Calculated properties

Task: estimate the optB88-vdW result for the (001) surface plane of tetragonal CaIn2Ir4Sn4 (#121) (9.6 Å thin film) (remark: doubtful).
Answer: average DOS within approximately ±0.2 eV of the Fermi level 0.554 states/eV per atom

Task: estimate the HSE06 result for HfNi7As2 (I4/mmm).
Answer: average DOS within approximately ±0.2 eV of the Fermi level 0.358 states/eV per atom

Task: estimate the PBEsol result for the (100) surface plane of monoclinic AgNiO2 (silver nickelate) (#12) (15.6 Å thin film).
Answer: average DOS within approximately ±0.2 eV of the Fermi level 0.410 states/eV per atom, spin polarisation near the Fermi level 18.56 % and maximum local spin moment 0.577 Bohr magnetons

Task: estimate the SOGGA result for the (101) surface plane of tetragonal MgSc4Al5 (#123) (12.5 Å thin film).
Answer: average DOS within approximately ±0.2 eV of the Fermi level 0.783 states/eV per atom